Simulation summary

r2SCAN+rVV10 run on C9H10O4 (P-1) finished: K/G = 2.16, speed of longitudinal sound waves = 4.06 km/s, shear-wave speed cs = 2.18 km/s, average acoustic velocity = 2.43 km/s, characteristic Debye temperature Θ = 354 K, minimum lattice thermal conductivity = 1.1 W/m·K
r²SCAN run on LaAgZn (C2/m) finished: ε2 at 3 eV excluding the intraband (Drude) term = 7.0, ε2 at 5 eV excluding the intraband (Drude) term = 5.2
r²SCAN run on Hf2Pd2InSb (I-42d) finished: principal EFG component Vzz at the Hf site = -7.36 ×10²¹ V/m², η of the EFG at Hf = 0.92, magnitude of the Hf quadrupole coupling constant = 600 MHz, highest zero-field quadrupole resonance frequency of the Hf nuclei = 117 MHz, principal EFG component Vzz at the In site = -1.19 ×10²¹ V/m², η of the EFG at In = 0.00
r²SCAN run on Be2PH (Pm) finished: Be–H nearest-neighbor distance = 1.43 Å, Be–P nearest-neighbor distance = 2.15 Å
r²SCAN run on Rb3Na2CeF9 (P-3m1) finished: theoretical Eg^dir = 1.32 eV
r2SCAN+rVV10 run on La3InTe6 (Cmc21) finished: In–Te nearest-neighbor distance = 2.77 Å, La–Te nearest-neighbor distance = 3.15 Å
r2SCAN+rVV10 run on Li2YBiTe4 (P2/m) finished: electron density-of-states effective mass = 0.83 m0, NC (300 K) = 1.9e+19 cm^-3, CB1–CB2 separation = 0.38 eV, hole mass = 0.32 m0, effective hole mass for density of states calculations = 0.40 m0, effective valence band density of states (300 K) = 6.4e+18 cm^-3
r²SCAN run on CaAu5Al2 (Immm) finished: hyperbolic bandwidth = 0.00 eV, average interband ε₂ between 800 and 2500 nm = 48
r²SCAN run on TiV2Pd (Ama2) finished: Fermi-level density of states = 0.84 per eV per atom
r2SCAN+rVV10 run on MnN2Br2 (C2/m) finished: formation enthalpy = -0.74 eV per atom
r²SCAN run on Sr2Ca3Mg4 (P-3m1) finished: B0 = 22 GPa
r²SCAN run on HoZn2 (Imma) finished: formation enthalpy = -0.46 eV per atom
r²SCAN run on Ni4ZnAl3 (P4/mmm) finished: unscreened free-carrier plasma energy ħω_p = 6.48 eV, lowest bare plasma energy over all polarisations = 5.99 eV, energy of the lowest-lying plasmon = 17.80 eV, −ε′/ε″ (633 nm) = 0.31, solar absorptance of an opaque sample = 37 %, daylight transmittance of a 10 nm film = 44 %
r²SCAN run on Sr2Ag(PO4)2 (C2/m) finished: K/G = 2.74, speed of longitudinal sound waves = 5.03 km/s, shear-wave speed cs = 2.49 km/s, average acoustic velocity = 2.80 km/s, characteristic Debye temperature Θ = 339 K, minimum lattice thermal conductivity = 0.92 W/m·K
r²SCAN run on FePdAu (I4mm) finished: average interband ε₂ between 800 and 2500 nm = 37
r²SCAN run on holmium hexaboride (Pm-3m) finished: atomic volume = 9.7 A^3/atom